Simulation summary

| Formula | Space group | System | Theory | Remark | Result |
|---|---|---|---|---|---|
| Ga6NP3As2 | Pm | Zn substituting for Ga (site 5 of 6), 1 in 12 | r²SCAN | - | length of lattice vector a 6.609 Å; b-axis lattice constant 3.757 Å; c-axis length 9.347 Å; average nearest-neighbor distance at the 4-coordinate dopant site 2.348 Å; change in cell volume per atom -0.159 % |
| orthorhombic LaGaO3 | Pnma | Al replacing Ga, on 1 of 8 sublattice sites | r²SCAN | - | length of lattice vector a 5.479 Å; b-axis lattice constant 7.751 Å; c-axis length 5.510 Å; average nearest-neighbor distance at the 6-coordinate dopant site 1.922 Å; change in cell volume per atom -1.050 % |
| L12 TiPd3 | Pm-3m | Sn replacing Ti, on 1 of 8 sublattice sites | r²SCAN | - | length of lattice vector a 3.911 Å; average nearest-neighbor distance at the 12-coordinate dopant site 2.817 Å; change in cell volume per atom 1.054 % |
| Fe7Co | Fmmm | - | GGA-PBEsol | doubtful | length of lattice vector a 4.801 Å; b-axis lattice constant 7.024 Å; c-axis length 9.602 Å |